- hexagonal HgP₂ in P6₃/mmc: optB88-vdW volume 23.6 Å³ per atom
- orthorhombic Fe₂InB₂ in Cmmm, at the lattice parameters of Fe₂AlB₂: LDA calculated band gap 0.00 eV
- KSeO2F in P21/m, +1.6% uniaxial strain along [100]: HSE06 calculated band gap 5.20 eV
- β-GaS in P6₃/mmc, uniaxially strained by -0.75% along [0001]: HSE06+D3(BJ) calculated band gap 2.37 eV [measured: unstrained GaS (P63/mmc): band gap 2.5 eV]
- cubic Hf₃Rh in Fm3̄m: r2SCAN volume 18.9 Å³ per atom
- FeNi2ZnN in P4/mmm: PBEsol (remark: without LO-TO splitting) highest zone-center phonon frequency 643 cm⁻¹
- trigonal WMoSi₂C₄ in P3m1: PET-OMat-S (machine-learned potential) lowest optical phonon at the zone centre (negative if imaginary) 60.04 cm⁻¹
- monoclinic NaPSe₃ in C2/m: PBEsol (remark: without LO-TO splitting) highest zone-center phonon frequency 478 cm⁻¹
- tetragonal Ca₃Sc₂O₇ in I4/mmm: PBEsol formation energy -2.77 eV per atom
- trigonal CaMg₅P₄ in P3̄m1, under biaxial strain of +2.4% in the (0001) plane: r2SCAN (remark: without LO-TO splitting) highest zone-center phonon frequency 355 cm⁻¹
- MgLu2GeO6 in R3, +2.4% biaxial strain in the (0001) plane, other dimensions held: HSE06 calculated band gap 5.47 eV
- tetragonal ZrTiNi₂Ge₄ in P4mm: r2SCAN volume 15.3 Å³ per atom
- Ag2GaAlS4 in I-4: r2SCAN (remark: without LO-TO splitting) highest zone-center phonon frequency 435 cm⁻¹
- monoclinic Na₂AcYTe₄ in P2/m: r2SCAN formation energy -1.62 eV per atom
- trigonal Ba₃O₂Te in P3̄m1: HSE06 calculated smallest direct gap 1.951 eV
- orthorhombic Rb₂TlI₃ in Immm, under biaxial strain of -0.75% in the (001) plane: r2SCAN lowest optical phonon at the zone centre (negative if imaginary) 27.20 cm⁻¹